Computed values

1. Cs3Cd2Cl7 (I4/mmm): r²SCAN+rVV10 shifted to the HSE06 gap RI (long-wavelength limit) 1.74, ε$_{inf}$ 3.01, RI at 589 nm 1.76, optical birefringence (λ → ∞) 0.005, optical birefringence at 589 nm 0.005, Abbe value 36